Computed values

At the HSEsol+SOC level, TiMoZn₄ (No. 123) shows a DOS within ~0.2 eV of E_F of 0.256 states/eV per atom.